Calculated properties

The O recoil in IGZO (layered Ga/Zn-ordered structure (b < a < c), PKA bonded to 3 In and 1 Zn, 182-atom supercell at 0 K, recoil about 3° off [100], 60° from aiming at a bonded neighbour, passing 0.9 Å from the In atom 3.9 Å ahead, one trajectory after a 14.3 eV recoil) was studied in HSE06 on r²SCAN geometries (remark: not checked against measurements; may depend on the k-points and the cell's size), where its trajectory's peak potential energy above that of the defect-free crystal equals 11.59 eV.
The Ga recoil in cubic gallium phosphide (F-43m, no. 216) (single 14.3 eV recoil event in a 144-atom cell at 0 K, 4-fold P coordination, launched ~3° from [110] and 38° from the vector to a bonded neighbour, initial line of flight passing 0.2 Å from the Ga atom 3.9 Å ahead) was studied in r²SCAN molecular dynamics, where its potential energy relative to the perfect crystal at 6.61 fs equals 0.91 eV, its potential energy relative to the perfect crystal at 8.46 fs equals 1.46 eV, its potential energy relative to the perfect crystal at 12.3 fs equals 2.67 eV, its potential energy relative to the perfect crystal at 18.58 fs equals 3.55 eV, its potential energy relative to the perfect crystal at 25.54 fs equals 3.82 eV and its potential energy relative to the perfect crystal at 38.59 fs equals 6.33 eV.
Within PBEsol on r²SCAN geometries, the Al recoil in cubic aluminum antimonide (F-43m, no. 216) (4-fold coordinated by Sb, 144 atoms in the cell, 0 K, knock-on direction ≈3° from [-1-1-1] and 68° from an outward bond vector, Sb atom 4.6 Å ahead and 2.3 Å off that line, one run with recoil energy 24.8 eV) (remark: not checked against measurements) is found to have a trajectory's peak potential energy above that of the defect-free crystal of 20.00 eV.
The Sb recoil in cubic gallium antimonide (F-43m, no. 216) (single 15.7 eV recoil event in a 144-atom cell at 0 K, 4-fold Ga coordination, launched ~3° from [110] and 33° from the vector to a bonded neighbour, initial line of flight passing 0.2 Å from the Sb atom 4.3 Å ahead) was studied in r²SCAN molecular dynamics, where its potential energy relative to the perfect crystal at 76.39 fs equals 7.97 eV, its potential energy relative to the perfect crystal at 117.43 fs equals 10.44 eV, its potential energy relative to the perfect crystal at 174.83 fs equals 12.18 eV, its potential energy relative to the perfect crystal at 257.33 fs equals 12.68 eV, its potential energy relative to the perfect crystal at 384.83 fs equals 9.63 eV and its potential energy relative to the perfect crystal at 579.79 fs equals 8.56 eV.
Within r²SCAN molecular dynamics, the S recoil in tungsten disulfide (2H stacking, CN = 3 (W), 150-atom cell, 0 K, cell parameters from r2SCAN+rVV10, launched in the [-0.18 -0.82 1 0.12] direction, 50° off the nearest bond, miss distance 0.8 Å from the W atom 3.9 Å in front, one MD trajectory, 11.9 eV PKA) is found to have a potential energy relative to the perfect crystal at 3.98 fs of 0.77 eV, a potential energy relative to the perfect crystal at 5.36 fs of 1.38 eV, a potential energy relative to the perfect crystal at 8.24 fs of 3.02 eV, a potential energy relative to the perfect crystal at 13.16 fs of 5.73 eV, a potential energy relative to the perfect crystal at 19.18 fs of 7.21 eV and a potential energy relative to the perfect crystal at 26.4 fs of 7.84 eV.
Within r²SCAN molecular dynamics, a recoiling As atom in InGaAs2 (CuAu-ordered zinc blende structure, bonded to 2 Ga and 2 In, 144-atom cell at 0 K, kicked about 3° off [1-1-1], 66° from pointing at a bonded neighbour, on a line that passes 2.3 Å from the As atom 3.7 Å ahead, one trajectory after a recoil of 10.9 eV) is found to have a potential energy relative to the perfect crystal at 61.61 fs of 6.83 eV, a potential energy relative to the perfect crystal at 94.03 fs of 8.33 eV, a potential energy relative to the perfect crystal at 135.67 fs of 8.85 eV, a potential energy relative to the perfect crystal at 203.17 fs of 8.73 eV, a potential energy relative to the perfect crystal at 300.67 fs of 8.61 eV and a potential energy relative to the perfect crystal at 450.67 fs of 7.41 eV.
The Si recoil in disilicon dinitride oxide (sinoite structure, c < b < a, PKA bonded to 3 N and 1 O, 200-atom cell, 0 K, recoil along [-1 0.3 -0.33], 23° from the nearest bond direction, impact parameter 0.6 Å to the O atom 1.5 Å ahead, single trajectory at E_PKA = 32.6 eV) was studied in r²SCAN molecular dynamics, where its potential energy relative to the perfect crystal at 3.76 fs equals 9.39 eV, its potential energy relative to the perfect crystal at 5.33 fs equals 12.38 eV, its potential energy relative to the perfect crystal at 8.01 fs equals 10.19 eV, its potential energy relative to the perfect crystal at 11.59 fs equals 12.49 eV, its potential energy relative to the perfect crystal at 16.57 fs equals 14.69 eV and its potential energy relative to the perfect crystal at 24.46 fs equals 18.20 eV.
Within DFT (r2SCAN), the Te recoil in antimony telluride (tetradymite structure, PKA bonded to 3 Sb, 140-atom supercell at 0 K, r2SCAN+rVV10 lattice, recoil about 3° off a bond axis, pointing away from that neighbour, 86° from the nearest bond direction, 122° from the c axis, impact parameter 1.2 Å with the Te atom 3.7 Å ahead, single trajectory at 11.9 eV recoil energy) (remark: not checked against measurements) is found to have a trajectory's peak potential energy above that of the defect-free crystal of 9.24 eV.